free-standing pristine monolayer 1H-WSe2; HSE06+rVV10 on r2SCAN+rVV10 geometries; HOMO energy relative to the vacuum level -5.56 eV; vacuum-referenced LUMO energy -3.50 eV
a-InGaZnO (In:Ga:Zn = 4:2:3), In atom (bonded to 5 O; to 6 O without the defect; 2.47 Å from the defect) at an O vacancy (charge +2; the missing O was bonded to 2 In, 1 Ga and 1 Zn; nearest metals Ga at 2.0 Å, In at 2.1 Å, In at 2.5 Å, Zn at 2.6 Å and Zn at 3.2 Å); r2SCAN (remark: such values missed their lab check, which had only other elements; a learned potential made the glass); ¹¹⁵In nuclear quadrupole coupling constant (C_Q) -134 MHz; EFG tensor asymmetry 0.47